Calculated properties

- GaInN$_2$ [P$\bar{3}$m1, no. 164]: HSE06+D3 calculated density 6.846 g/cm³, mean distance to the closest neighbouring atom 2.058 Å, a 3.564 Å, cell parameter along the c axis 9.373 Å, mean distance d$_{avg}$ of the 5 nearest atoms from the In site 2.230 Å
- Cs4Ag4Tl4BiSb3 [R3m]: PBEsol calculated density 6.970 g/cm³, mean distance to the closest neighbouring atom 3.111 Å, a 9.583 Å, cell parameter along the c axis 21.16 Å, mean distance between the Ag site and its first-shell neighbors 2.929 Å
- Ti6CrNi5 [Cmmm]: r2SCAN calculated density 6.550 g/cm³, mean distance to the closest neighbouring atom 2.562 Å, a 4.256 Å, b-axis lattice constant 12.69 Å, cell parameter along the c axis 5.938 Å, mean distance d$_{avg}$ of the 8 nearest atoms from the Ni site 2.593 Å
- Rh6PdCu [C2/m], C2/m order with 83% unlike pairs: r2SCAN calculated density 11.99 g/cm³, mean distance to the closest neighbouring atom 2.647 Å, a 8.481 Å, b-axis lattice constant 11.38 Å, cell parameter along the c axis 7.579 Å, β (conventional cell) 116.6 °
- CoGePtSi$_3$ [R3m, no. 160]: r2SCAN calculated density 7.758 g/cm³, mean distance to the closest neighbouring atom 2.328 Å, a 3.867 Å, cell parameter along the c axis 20.38 Å, mean distance d$_{avg}$ of the 8 nearest atoms from the Pt site 2.539 Å
- S$_2$Se$_4$Ti$_2$Zr [P3m1, no. 156]: r2SCAN+D3(BJ) calculated density 4.559 g/cm³, mean distance to the closest neighbouring atom 2.573 Å, a 3.510 Å, mean distance d$_{avg}$ of the 6 nearest atoms from the Zr site 2.567 Å
- BaPt$_2$Sb$_2$ [I4/mmm, no. 139]: r2SCAN calculated density 10.06 g/cm³, mean distance to the closest neighbouring atom 2.876 Å, a 4.788 Å, cell parameter along the c axis 11.10 Å, mean distance d$_{avg}$ of the 4 nearest atoms from the Pt site 2.678 Å
- Cd$_2$Se$_3$Zn [P3m1, no. 156]: PBEsol calculated density 5.559 g/cm³, mean distance to the closest neighbouring atom 2.547 Å, a 4.189 Å, cell parameter along the c axis 20.72 Å, mean distance d$_{avg}$ of the 4 nearest atoms from the Se site 2.576 Å
- Ga3BN3Sb [Cm], at 9 GPa: r2SCAN calculated density 6.131 g/cm³, mean distance to the closest neighbouring atom 1.790 Å, mean distance between the Sb site and its first-shell neighbors 2.458 Å
- CdIn$_4$MgY$_6$ [P4/mmm, no. 123]: PBEsol calculated density 6.123 g/cm³, mean distance to the closest neighbouring atom 3.201 Å, a 3.685 Å, cell parameter along the c axis 22.55 Å, mean distance d$_{avg}$ of the 8 nearest atoms from the In site 3.222 Å
- SrTe$_3$ [P$\bar{4}$2$_1$m, no. 113]: HSE06 calculated density 5.889 g/cm³, mean distance to the closest neighbouring atom 2.971 Å, a 7.874 Å, cell parameter along the c axis 4.278 Å, mean distance between the Te site and its first-shell neighbors 2.784 Å
- In$_5$O$_8$Sr [F$\bar{4}$3m, no. 216]: r2SCAN calculated density 6.325 g/cm³, mean distance to the closest neighbouring atom 2.203 Å, a 9.395 Å, mean distance d$_{avg}$ of the 4 nearest atoms from the Sr site 2.329 Å
- AlTe$_3$ [Cmcm, no. 63]: rev-vdW-DF2 calculated density 5.558 g/cm³, mean distance to the closest neighbouring atom 2.911 Å, a 4.138 Å, b-axis lattice constant 29.01 Å, cell parameter along the c axis 4.079 Å, mean distance d$_{avg}$ of the 9 nearest atoms from the Al site 3.294 Å
- Ge$_4$Ru$_3$W [R3, no. 146]: PBEsol calculated density 11.22 g/cm³, mean distance to the closest neighbouring atom 2.452 Å, a 6.890 Å, cell parameter along the c axis 8.396 Å, mean distance d$_{avg}$ of the 13 nearest atoms from the W site 2.782 Å
- Bi4Te2S [R-3m]: r2SCAN+D3(BJ) calculated density 8.150 g/cm³, mean distance to the closest neighbouring atom 3.025 Å, a 4.342 Å, cell parameter along the c axis 42.05 Å, mean distance between the Bi site and its first-shell neighbors 3.027 Å; vs lab value: density = 8.44 g/cm³ (joséite-B), a = 4.34, c = 40.83 Å (joseite B)
- Hg8Ag [I4/mmm]: r2SCAN calculated density 12.91 g/cm³, mean distance to the closest neighbouring atom 3.167 Å, a 10.07 Å, cell parameter along the c axis 4.342 Å, mean distance d$_{avg}$ of the 12 nearest atoms from the Hg site 3.273 Å